Computed values

r2SCAN meta-GGA run on Cr3GaN (P-4m2), (110) surface, ending in CrGaN over 2 Cr and, on the other side, ending in 2 Cr over CrGaN finished: mean surface excess energy per unit area = 1.95 J/m^2, mean surface stress (f_xx + f_yy)/2 (tension positive) = 1.3 N/m
r2SCAN meta-GGA run on Mg2Ir5GeB2 (P4/mbm, tetragonal), (210) face, Mg termination above IrGe (out of Ir3Ge) and Mg and, on the other side, Mg termination above 2 Ir (out of Ir3Ge) and Mg finished: mean surface excess energy per unit area = 2.12 J/m^2, mean surface stress (f_xx + f_yy)/2 (tension positive) = 2.5 N/m
r2SCAN meta-GGA run on MnFe3Si8 (P4/mmm), (001) surface, ending in Si over Mn and, on the other side, ending in Si over Fe, Si, Si, Fe, Si, Si and Fe finished: mean surface excess energy per unit area = 2.09 J/m^2, mean surface stress (f_xx + f_yy)/2 (tension positive) = 2.7 N/m
r2SCAN meta-GGA run on CaCuRhO4 (Imma, orthorhombic), (011) face, half a layer of O termination above 2 O and, on the other side, half a layer of O termination above O and Cu2Rh finished: mean surface excess energy per unit area = 1.47 J/m^2, mean surface stress (f_xx + f_yy)/2 (tension positive) = 1.2 N/m
r2SCAN meta-GGA run on BaSrAg2 (Amm2), (100) surface, ending in SrAg over BaAg and, on the other side, ending in BaAg over SrAg finished: mean surface excess energy per unit area = 0.53 J/m^2, mean surface stress (f_xx + f_yy)/2 (tension positive) = 0.5 N/m
r2SCAN meta-GGA run on Y10RhAl3 (P6_3/mmc, hexagonal), (10-11) face, Y termination above Y and 2 Al and, on the other side, Y termination above 2 Al finished: mean surface excess energy per unit area = 1.21 J/m^2, mean surface stress (f_xx + f_yy)/2 (tension positive) = 1.3 N/m
r2SCAN meta-GGA run on NiRu3Al4 (Pmmm, orthorhombic), (011) face, RuAl termination above RuAl and RuAl and, on the other side, NiAl termination above RuAl finished: mean surface excess energy per unit area = 2.69 J/m^2, mean surface stress (f_xx + f_yy)/2 (tension positive) = 1.3 N/m
r2SCAN meta-GGA run on Sc3Mn3Al7Si5 (P6_3/mmc, hexagonal), (0001) face, 3 Al termination above Si and, on the other side, Sc3AlSi3 termination above 3 Al finished: mean surface excess energy per unit area = 1.66 J/m^2, mean surface stress (f_xx + f_yy)/2 (tension positive) = 0.9 N/m